crystal	space group	system	functional	result
mohite (dicopper tin trisulfide)	-	at 9 GPa	HISS	calculated band gap Eg 1.58 eV
LaSc₂AlN₄	Pmmm	-	r²SCAN	minimum optical phonon frequency ω_min at the Γ point (imaginary modes negative) -296.1 1/cm
CoV2S6	C2/m	on the lattice of MnV2S6	rVV10	density of states within about 0.2 eV of the Fermi energy 0.529 states/eV per atom; spin polarization near EF 41.49 %; maximum local spin moment 0.346 μB
HfTiMoZn	F4̄3m	-	PBEsol	volume per atom 16.4 Å^3/atom